SevenNet-l3i5 (machine-learned potential) predicts that tetragonal CaAl2Sb [P4/mmm, tetragonal] has a softest optical mode frequency at q = 0 (negative if unstable) of 53.63 cm^-1.
SevenNet-0 (machine-learned potential) predicts that tetragonal Y12TlSn3 [P4/mmm, tetragonal] (remark: without LO-TO splitting) has a highest-frequency Γ mode without LO–TO splitting of 127 cm^-1.
hybrid DFT (HSE06) predicts that 1:2 ordered perovskite barium cobalt tantalate has a max. atomic spin moment m_s of 2.738 μ_B.
mBEEF gives trigonal Fe3Ni2 [P-3m1, trigonal] an electronic DOS in a window of about ±0.2 eV centered on the Fermi energy of 0.640 states/eV per atom, a spin polarization ratio near the Fermi energy of -57.48 % and a max. atomic spin moment m_s of 3.083 μ_B. In experiments on Fe0.6Ni0.4 (alloy, Fm-3m), the ordered moment is 2.44 μB (polycrystal, for Fe, 298 K, disordered, neutron scattering).
PET-OMat-S (machine-learned potential) gives trigonal CsCrSO6 [P312, trigonal] a compression modulus of 59 GPa.
DFT (r2SCAN) gives FeCdSn5 [Ama2] a density of 7.535 g/cc, a mean nearest-neighbour (NN) spacing of 2.651 Å, an a-axis lattice constant of 6.686 Å, a unit-cell edge length b of 9.547 Å, a unit-cell edge length c of 10.52 Å and an average nearest-neighbor distance at the 11-coordinate Sn site of 3.236 Å.
MACE-MPA-0 (machine-learned potential) gives Zn9Ni2Au [P4/mmm] an atomic volume of 13.9 Å³ per atom.
AK13 predicts that trigonal Zr2SnS6 [P-3m1, trigonal] (ε_biax = -1.2% in the (0001) plane) has a hole effective mass (harmonic mean over directions) of 0.546 m_0.